Computed values

Q: What does r2SCAN+U give for Na3FeO3 [P2_1/c]?
A: The rms displacement u_rms of Na along [100] at T = 298 K is 0.114 Å, the rms displacement of Na along the b axis at 298 K is 0.117 Å, the u_rms of Na along c at 298 K is 0.112 Å, the rms displacement u_rms of Fe along [100] at T = 298 K is 0.077 Å, the rms displacement of Fe along the b axis at 298 K is 0.084 Å and the u_rms of Fe along c at 298 K is 0.075 Å.

Task: estimate the r2SCAN+rVV10 result for Rb2NaPaTe4 [P2/m].
Answer: rms displacement u_rms of Rb along [100] at T = 298 K 0.168 Å, rms displacement of Rb along the b axis at 298 K 0.157 Å, u_rms of Rb along c at 298 K 0.146 Å, rms displacement u_rms of Na along [100] at T = 298 K 0.153 Å, rms displacement of Na along the b axis at 298 K 0.173 Å and u_rms of Na along c at 298 K 0.172 Å

Q: What does r²SCAN give for Ba2CuO2Cl [R-3m]?
A: The u_rms of Cl along c at 298 K is 0.122 Å and the rms vibrational amplitude of chlorine in a direction perpendicular to c at 298 K is 0.142 Å.

Task: estimate the r²SCAN result for Cd2PCl2 [P2_1/c].
Answer: rms displacement u_rms of Cl along [100] at T = 298 K 0.129 Å, rms displacement of Cl along the b axis at 298 K 0.134 Å and u_rms of Cl along c at 298 K 0.171 Å